Calculations on a Gd-for-In substitution (Gd_In) in InAs (defect charge q = 0, n_def = 1 × 10^20 cm^-3, T = 300 K, RTA solution) with PBEsol (partly with r2SCAN force constants) + T-matrix and Boltzmann transport (remark: the same calculation in r2SCAN missed its lab check; the host's gap nearly or wholly closes in this functional) yield a phonon frequency at 50% thermal conductivity accumulation of 0.86 THz and a phonon mean free path at 50% cumulative thermal conductivity of 160 nm. With PBEsol (partly with r2SCAN force constants) + T-matrix and Boltzmann transport, we obtain for a B-for-O substitution (B_O) in wurtzite BeO (-3 charge state, 1 × 10²⁰ defects per cm³, at 300 K within the relaxation time approximation, excluding scattering by free carriers) (remark: the same calculation in r2SCAN missed its lab check on dopants that give free carriers; the defect's scattering is probably a little low) a phonon frequency at 50% thermal conductivity accumulation of 5.4 THz and a phonon mean free path at 50% cumulative thermal conductivity of 120 nm.